Simulation summary

DFT-PBEsol predicts that cesium strontium zinc selenide (Cs$_2$SrZn$_2$Se$_4$) (C2/m) has a theoretical direct gap E$_g$,dir of 1.785 eV.